{"formula": "bare Ru(0001) substrate", "case": "ordered monolayer of the sulfonic acid C6H6O3S (R-SO3H → RSO3* + ½ H2, R = phenyl), 2-molecule cell, 3.97 molecules/nm²", "xc": "optB88-vdW on rev-vdW-DF2 geometries", "remark": "not checked against measurements; noisy by about 0.05 eV", "work function of the uncoated surface [eV]": 5.32}